Simulation summary

Nb on Mo's site beside P on S's site in free-standing monolayer 2H-MoS2 by hybrid DFT (HSE06) -> favored charge state with the Fermi energy at the gap centre -1 e, maximum stable charge state 0.00 e, lower limit of the stable charge-state range -2 e
platinum atom replacing sulfur in a free-standing 1T-HfS2 monolayer by rev-vdW-DF2 -> favored charge state with the Fermi energy at the gap centre 0.00 e